Simulation summary

SrMg3PbN4 (space group P1) (46% unlike-species pairs, P1 ordering) was studied in r2SCAN meta-GGA (remark: doubtful: a label or description may not fit the structure that was computed), where its energy relative to the Cm order with 46% unlike pairs equals 8.617 meV/atom.